{"formula": "S2 Se4 Ta1 W2", "sg": "No. 156", "xc": "r2SCAN+rVV10", "formation energy [eV per atom]": -0.63}